transition-state theory on optB88-vdW//r2SCAN+rVV10 gives the reaction Ru(cymene)(chd·H)* + H2 → RuH(cymene)* + chd·H2 on methylated amorphous SiO2 (a model of SiOCH), with 2.8 Si-CH3 and 1.4 OH per nm², carrying the product of O-H* + Ru(cymene)(chd) → O-Ru(cymene)(chd·H)* (1.45 nm² supercell, gas pressure 10 Pa) (remark: not checked against measurements; a higher saddle may lie on the way; a lower path may exist; one patch of a glass that a learned potential made; the slab may have a lower form) a log10 of the net rate per site in s⁻¹, ignoring competing reactions (150 °C) of -4.2, a log10 of the net rate per site in s⁻¹, ignoring competing reactions (250 °C) of -2.7, a log10 of the net rate per site in s⁻¹, ignoring competing reactions (350 °C) of -1.6 and a log10 of the net rate per site in s⁻¹, ignoring competing reactions (450 °C) of -0.9.